First-principles data

The complex formed by Ta at the Hf position and a N interstitial (Ta_Hf–Nᵢ) in monoclinic hafnium(IV) oxide [P2₁/c, monoclinic] (charge -3, spin 1/2, about C1 symmetry, nucleus: Hf with 7 O at 2.04 to 2.65 Å and 1 N at 2.14 Å, 3.02 Å from the atom with the most spin) was studied in PBEsol on HSE06 geometries (remark: hardly checked against measurements for such a metal; the isotropic part lacks core polarization), where its Hf-177 isotropic HFCC equals -9.82 MHz and its axial part (A∥ − A_iso)/2 of the ¹⁷⁷Hf hyperfine tensor equals -1.69 MHz.